DFT results

compound	theory	work of separation [J/m²]	shortest distance across [Å]	interface dipole [eV]
P42/nmc HfO2(101) on Fm-3m ZrO2(111)	r2SCAN+rVV10	2.88	2.07	0.13